Computed values

With rev-vdW-DF2, we obtain for W(CO)6 adsorbed on bare TiN(100) (coverage 0.86 per nm², intact) a shortest bond from adsorbate C to surface Ti of 2.17 Å.
With r2SCAN+rVV10, we obtain for SiH3(NiPr2) adsorbed on bare C54-TiSi2(001) (coverage 0.64 per nm², intact) (remark: the thin slab distorts; the surface is metastable, as it has a lower form; a bond of the surface opens) a shortest bond from adsorbate C to surface Ti of 2.67 Å, a shortest bond from adsorbate Si to surface Ti of 2.62 Å, a shortest bond from adsorbate H to surface Ti of 1.84 Å, a largest change in Si–H bond distance upon adsorption of 0.213 Å, a largest change in Si–N bond distance upon adsorption of 0.029 Å and a largest change in C–H bond distance upon adsorption of 0.016 Å.
With r2SCAN+rVV10, we obtain for CH₂ adsorbed on the clean anatase TiO₂(101) surface (adsorbed as the whole molecule, 0.86 per square nanometre) a shortest bond from adsorbate C to surface Ti of 2.09 Å, a shortest bond from adsorbate C to surface O of 1.39 Å and a largest change in C–H bond distance upon adsorption of 0.011 Å.